First-principles data

Q: What does GFN1-xTB (tight binding) give for ordered In0.25Al0.75P (I4/mmm, no. 139)?
A: The arithmetic mean of the Voigt and Reuss shear moduli is 36.35 GPa, the Young's modulus E in the Hill approximation is 96.26 GPa, the stiffness matrix element C11 is 193.5 GPa, the stiffness matrix element C12 is 36.75 GPa, the stiffness matrix element C13 is 42.22 GPa and the stiffness matrix element C33 is 191.0 GPa.

Task: estimate the rVV10 result for Hf2Te6V (C2/m, no. 12).
Answer: ΔEf -0.55 eV atom⁻¹

Q: What does HSE06 hybrid DFT give for AlAuCuInTe4 (I-4, no. 82) (-0.8% isotropic strain within the (110) plane)?
A: The theoretical Eg^dir is 0.775 eV, the energy difference ΔE with respect to the unstrained lattice is 1.133 meV per atom and the mean in-plane stress σ∥ (positive = tensile) is -0.751 GPa.

Task: estimate the PET-OMat-S (machine-learned potential) result for HfIn5Pt (P4/mmm, no. 123).
Answer: stiffness matrix element C44 21.79 GPa, Poisson's ratio νH in the Hill approximation 0.370, isotropic aggregate VP 3.259 km s⁻¹, transverse wave speed cT in a polycrystalline solid 1.480 km s⁻¹ and θD from the mean sound velocity 175.3 K